First-principles data

rhombohedral Ba2Pd6SiAs [R-3m, rhombohedral], Si(Pd)^{×}, simulation box of 30 atoms by HSE06 → density of states within about 0.4 eV of the Fermi level 0.286 states/eV per atom
monoclinic Sc5GeTe5(100) surface [C2/m, monoclinic], 6.0 Å thick film by SG4 → work function 3.99 eV